Task: estimate the PBE result for orthorhombic NiAg3 (No. 65).
Answer: density 9.892 g/cm³, mean distance to the nearest neighbour 2.821 Å, lattice constant a 5.685 Å, lattice constant b 7.891 Å, lattice constant c 2.861 Å and mean distance from the Ni site to its 12 nearest neighbours 2.831 Å

Q: What does rev-vdW-DF2 give for WVS2Se2 (P3m1)?
A: The volume is 18.9 Å³ per atom.